Simulation summary

Task: estimate the r2SCAN ΔSCF on r2SCAN+rVV10 geometries result for an F atom (bonded to C; F-C 1.35 Å; one of 5 alike) of intact adsorbed hexafluorobutadiene on bare non-crystalline InGaZnO4 (0.86 nm⁻² coverage) (remark: not checked against measurements; one small patch, and a learned potential made the glass; a bond of the surface opens).
Answer: F 1s core-level shift vs. the mean of the 5 F atoms bonded to C in gas-phase C4F6 -2.07 eV, ΔEIS(F 1s) relative to F bonded to C in gaseous C4F6, averaged over 5 such F atoms -0.91 eV and final-state part of the F 1s XPS binding-energy shift relative to F bonded to C in isolated C4F6, mean over 5 such atoms -1.16 eV

Q: What does RPBE ΔSCF on r2SCAN+rVV10 geometries give for an N atom (bonded to H, C and N) of intact adsorbed 1,2,4-triazole on bare Co(0001) (coverage 1.19 per nm²) (remark: not checked against measurements)?
A: The core-level N 1s binding-energy shift (relative to N bonded to H, C and N in gaseous triazole, after adding the adsorbate-free surface's work function) is -1.69 eV.

Q: What does r2SCAN with semicore states give for a Ga atom (bonded to 4 O at 1.83 to 1.88 Å) (the higher in coupling of 2 such) in a-Ga-Zn-O (cation ratio Ga:Zn = 1:1) (defect-free, melt-quenched sample 8) (remark: such values missed their lab check; a learned potential made the glass)?
A: The C_Q(⁷¹Ga) is 14.6 MHz.

Q: What does r2SCAN on r2SCAN+rVV10 geometries give for a Cl atom (bonded to Ta; Cl-Ta 2.23 Å) of intact adsorbed TaCl5 on (2×1)-reconstructed Si(100) surface with each dimer atom capped by one F (0.85 nm⁻² coverage) (remark: less sure, as electrons probably drifted into a level that the hole pulls down)?
A: The net Bader charge of the core-ionized chlorine atom, core-hole charge included is 0.15 e and the screening electrons gained by the adsorbate with the core hole (Bader count, which overstates charge transfer) is 0.19.

Q: What does PBE0-D3(BJ)/SMD//B3LYP-D4 with 12 explicit outer waters give for the formation of [Ni(C3H4N2)3(H2O)3]²⁺ from [Ni(C3H4N2)2(H2O)4]²⁺ and C3H4N2 in aqueous solution with release of H2O (ligand, in any protonation state: imidazole) (remark: the same calculation in ωB97M-V/SMD missed its lab check; the method's mean absolute error on like measurements is 3.3 log units)?
A: The log₁₀ K_bind (25 °C) is 2.2.

Q: What does DFT-r2SCAN give for Hf on La's site next to Y on La's site in hexagonal La2O3 (P-3m1) (charge +1, on the O site with 4 La at 2.37 to 2.45 Å, atom: O with 1 Hf at 2.16 Å, 1 Y at 2.54 Å and 3 La at 2.62 to 3.00 Å, 2.2 Å from the defect)?
A: The ground-state q_Bader(O) is -1.42 e and the defect-induced change in the Bader charge on oxygen is 0.02 e.

Q: What does optB88-vdW//rev-vdW-DF2 give for the surface reaction MoOI3_ads → MoI3_ads + O_ads on tetragonal MoSi2(110) terminated by both Mo and Si atoms (remark: the same calculation in rev-vdW-DF2 missed its lab check; the barrier may be far too high, as the top wasn't joined to the reactant; no saddle, as the path falls straight to the products)?
A: The energy barrier of the proposed pathway from the adsorbed reactant is 0.78 eV.

Task: estimate the binary-encounter-Bethe (BEB) theory on G0W0 levels//ωB97X-D3(BJ) result for gaseous CrO2(OiPr)2 (name: diisopropoxodioxochromium) (remark: not checked against measurements).
Answer: electron-impact ionization rate constant (Maxwellian EEDF, Te = 2 eV) 3.3e-16 m³/s, electron-impact ionization rate constant (Maxwellian EEDF, Te = 3 eV) 3.4e-15 m³/s, electron-impact ionization rate constant (Maxwellian EEDF, Te = 5 eV) 2.7e-14 m³/s and electron-impact ionization rate constant (Maxwellian EEDF, Te = 10 eV) 1.6e-13 m³/s

Task: estimate the DFT-PBEsol result for Ta diffusion along the Σ11 (113)[1-10] symmetric tilt grain boundary in fcc Ir (remark: the same calculation in r2SCAN missed its lab check).
Answer: activation energy for diffusion along [1-10] (including any defect formation energy) 3.01 eV, activation energy for diffusion along [33-2] (including any defect formation energy) 4.23 eV, activation energy in the easiest direction minus the bulk value -1.73 eV and lowest grain-boundary diffusion activation energy relative to bulk, including the segregation energy -1.83 eV

Q: What does r2SCAN+rVV10 give for a neutral Ge atom on Ga's site in clean GaP(110) (1.25 nm² cell)?
A: The average distance from the germanium atom in the uppermost atomic layer to the host atoms bonded to it is 2.35 Å, the mean Ge–host bond distance with Ge in the 2nd atomic layer is 2.35 Å, the average Ge–host bond length for Ge in the third atomic layer is 2.35 Å, the mean Ge-host bond length, fourth atomic layer is 2.35 Å and the mean distance from germanium in the sixth atomic layer to its bonded host neighbours is 2.38 Å.

Task: estimate the r2SCAN + Landauer transport result for Mg replacing Al at the Σ = 11 (113)[1-10] symmetrical tilt grain boundary in Cu3Au-type Al3Sc (1.81 solutes per nm² of boundary) (remark: this method missed its lab check on pure metals' clean boundaries; may not be converged).
Answer: segregation-induced change in GB specific resistance -0.080 fΩ m², AR 1.65 fΩ m², mean electron reflectance 48.6 % and G/A (Landauer) 0.2940 ×10¹⁵ S/m²

Task: estimate the DFT-r2SCAN result for an O atom (bonded to 4 Zn; 2.98 Å from the defect) at an O vacancy with one H 3.8 Å away (charge -1; as H on metal; the missing O was bonded to 1 In, 1 Ga and 2 Zn; the metals nearest to the vacant site are Zn at 1.6 Å, In at 1.6 Å, Zn at 2.1 Å, Zn at 2.4 Å and Ga at 2.9 Å) in amorphous InGaZnO_x (In/Ga/Zn molar ratio 1/1/4) (remark: not checked against measurements; a learned potential made the glass; it may ionize in a larger cell; metals trap two of the electrons, and in HSE06 such forms are almost never as stable as charge +1; without the cell's charged background, about 0.2 eV higher per unit of positive charge; with the core hole its sign may differ).
Answer: initial-state contribution to the O 1s binding energy shift from the average over O atoms in the defect-free film -0.38 eV and initial-state O 1s core-level binding energy shift relative to the same atom in the defect-free structure 0.09 eV

Q: What does r2SCAN on r2SCAN+rVV10 geometries give for the reaction Si-CH3 + H2S → Si-SH + CH4 of one molecule with one Si-CH3 bond in organosilicate glass (SiCOH) with one methyl group to each Si (modelled as Si22C22O33H66) (at one 1.84 Å bond picked as typical, with the attacked Si bonded to O at 1.63, O at 1.63, O at 1.63 and C at 1.84 Å, and the leaving C to 3 H and 1 Si at angles of 111°, 111° and 111° to the bond) (remark: the same calculation in r2SCAN+rVV10 missed its lab check on reaction energies; the glass is a bond-switching model)?
A: The overall reaction energy from the separated molecule and glass to the reacted glass and gaseous by-product (negative if exothermic) is -0.63 eV.

Task: estimate the DFT-r2SCAN result for cadmium impurity atoms dissolved in tetragonal dititanium nitride (Ti2N) (P4_2/mnm) (chemical potentials bounded by the elemental phases or spontaneous vacancy formation, competing compounds not considered) (remark: not checked against measurements).
Answer: activation energy for interstitial diffusion at equilibrium under Ti-rich conditions, referenced to the most stable site 2.56 eV and activation energy for interstitial diffusion at equilibrium under N-rich conditions, referenced to the most stable site 4.76 eV

Q: What does RPBE//rev-vdW-DF2 give for N2H4 on Rh(111) in the presence of preadsorbed Cp (1.9 × 10¹⁴ cm⁻²) (cell cross-section 1.57 nm^2) (remark: the same calculation in rev-vdW-DF2 missed its lab check on clean surfaces; the clean surface's cell may differ in width)?
A: The E_ads − E_ads(clean surface), positive if weaker is 0.21 eV.

Task: estimate the RPBE on r2SCAN geometries result for interstitial Rh in Ta4N5 (I4/m) (remark: not checked against measurements).
Answer: solution energy of Rh relative to bulk Rh 3.11 eV

Q: What does binary-encounter-Bethe (BEB) theory on G0W0 levels//ωB97X-D3(BJ) give for gaseous P(SH) (name: (sulfanyl)phosphorus) (remark: not checked against measurements; a ground state's spin is unsure)?
A: The total electron impact ionisation cross-section at 70 eV is 8.17 Å², the total electron impact ionisation cross-section at 100 eV is 7.51 Å², the total electron impact ionisation cross-section at 200 eV is 5.49 Å², the total electron impact ionisation cross-section at 500 eV is 3.02 Å² and the total electron impact ionisation cross-section at 1000 eV is 1.78 Å².

Q: What does DFT-r2SCAN give for an O atom (bonded to 3 In; 3.20 Å from the defect) at an O vacancy (charge +2; the missing O was bonded to 2 In and 1 Ga; nearest metals In at 2.3 Å, In at 2.3 Å, Ga at 3.2 Å, Ga at 3.3 Å and Ga at 3.3 Å) in amorphous InGaZnO_x (In/Ga/Zn molar ratio 1/1/2) (remark: such values missed their lab check; a learned potential made the glass; includes a lasting rearrangement of the glass)?
A: The ¹⁷O quadrupole coupling constant (C_Q) is 4.52 MHz and the asymmetry parameter η of the electric field gradient tensor is 0.44.

Task: estimate the optB86b-vdW on r2SCAN geometries result for vacancy-mediated Sc diffusion in tetragonal Al3Ru2 (I4/mmm) (on the Al sublattice, in a pair with one Al vacancy) (remark: not checked against measurements; an upper bound; activation energies built on it missed their lab check).
Answer: migration energy in the (001) plane 1.13 eV, upper limit on the migration energy for diffusion in all three dimensions 3.47 eV and maximum saddle-point energy of the dopant-moving jumps, with the lowest dopant–vacancy pair as zero 0.64 eV

Task: estimate the r2SCAN+rVV10 result for Gd-doped antipolar orthorhombic Pbca HfO2 with 6.25% Gd on the cation sites and 1.56% charge-compensating O vacancies on the O sites (εxx = εyy = -3% referred to the polar phase's (001) plane, this phase's own lowest-energy orientation, one SQS realization, Hf30Gd2O63) (remark: not checked against measurements).
Answer: total energy relative to the ferroelectric orthorhombic (Pca2_1) film -85.1 meV per formula unit

Task: estimate the PBE0-D3(BJ)/SMD//B3LYP-D4 with 12 explicit outer waters result for the reaction [Ce(H2O)8]³⁺ + C7H3NO4²⁻ ⇌ [Ce(C7H3NO4)(H2O)6]⁺ + 2 H2O in aqueous solution (ligand, in any protonation state: dipicolinate) (remark: the same calculation in ωB97M-V/SMD missed its lab check; the method's mean absolute error on like measurements is 3.3 log units; a structure keeps a stray imaginary mode).
Answer: log₁₀ K_bind (25 °C) 14.0

Q: What does PBE0-D3(BJ)//ωB97X-D3(BJ) give for dissociative electron ionization of gas-phase Pt(CO)2(py) in which the charge goes to the released pyridine, with neutral Pt(CO)2 and 2 outgoing electrons (py: pyridine) (remark: not checked against measurements)?
A: The thermochemical threshold at 0 K is 9.60 eV.

Q: What does ωB97M-V/SMD//B3LYP-D4 with 12 explicit outer waters give for the aqueous [Ge(C2O4)2(OH)2]²⁻ ion (octahedral, singlet, ligand bound by 4 carboxyl O; ligand, in any protonation state: oxalate)?
A: The total intrinsic atomic orbital (IAO) charge on the outer waters is -0.39 e.

Q: What does DD-r2SCAN give for a Sn substitutional on Si adjacent to a S substitutional on O in α-quartz silica (P3_221) (total magnetic moment 0 μB for q = +2 and 1 μB for q = +1, metastable configuration at q = +2) (remark: it has rearranged away from the named sites; one charge is never the lowest (negative U))?
A: The trap level Et − Ev (+1/+2) is 1.85 eV and the trap depth Ec − Et (+1/+2) is 8.73 eV.